Calculated properties

Formula, Symmetry, Case, Method, Remark, CBM depth below vacuum [eV], experiment
chalcopyrite MgSiAs₂, No. 122, "(110) slab, 6.3 Å slab", r2SCAN, -, 4.7, -
GeSiCSn, R3m, "(11-20) surface, 3.8 Å film", PBEsol, -, 4.1, -
Sn₂Si₃C₄Ge, No. 156, "(11-20) slab, 6.9 Å slab", r2SCAN, -, 4.4, -
AgBiO₂, No. 12, "(010) slab, 8.8 Å slab", PBEsol, -, 3.5, -
diamond cubic Si, No. 227, "(001) slab, H-capped slab of thickness 9.6 Å", PBE, -, 3.8, -
InAlO₃, No. 160, "(11-20) slab, 8.1 Å slab", PBEsol, -, 5.0, -
KAgTe, No. 129, "(100) slab, 7.1 Å slab", PBEsol, -, 2.6, -
BiSbSeTe2, C2/m, "sheet, 1 layer", PBE0@PBE, -, 3.9, -
rock-salt PbSe, No. 225, "(001) slab, 9.2 Å slab", PBE+SOC, -, 4.2, PbSe (Fm-3m): electron affinity = 4.2 eV
MgZnO2, R3m, "(11-20) surface, 8.0 Å film", LDA, -, 3.9, -
Al₂Ga₂Te₂SeS, -, two-dimensional crystal, HSE06, doubtful, 3.5, -
Sn₂GeSe₆, No. 12, "two-dimensional crystal, 1-layer", PBE+D3(BJ), -, 5.4, -
TiPdSi₂, No. 26, "(010) slab, 4.8 Å slab", PBEsol, -, 4.6, -
SnGeSe2, P21/m, "sheet, 1 layer", rev-vdW-DF2, doubtful, 3.4, -
SnSiGe₂, No. 160, "(11-20) slab, H-capped slab of thickness 8.4 Å", PBE, -, 3.6, -
CdIn2Se4, I-42m, "(101) surface, 10.4 Å film", PBEsol, -, 4.7, -
Zn2SSe, R3m, "(11-20) surface, 3.9 Å film", PBE, -, 2.9, -
CdZnTe₂, No. 156, "(11-20) slab, 6.8 Å slab", PBE, -, 3.6, -
WSe2, -, sheet, PBE, -, 3.4, -
Pb₂SSe, No. 156, "(11-20) slab, 5.0 Å slab", SCAN, -, 2.8, -
orthorhombic tridymite (SiO₂), No. 20, "(110) slab, 13.2 Å slab", HSE06@PBE, -, 4.4, SiO2 (phase not stated): electron affinity = 0.9 eV
Sn₂SSe, -, two-dimensional crystal, r2SCAN, -, 3.1, -
Ca₃SSe₂, No. 187, "(11-20) slab, 6.1 Å slab", revPBE+D3(BJ), -, 2.4, -
La₂N₂IBr, -, two-dimensional crystal, PBEsol, doubtful, 4.6, -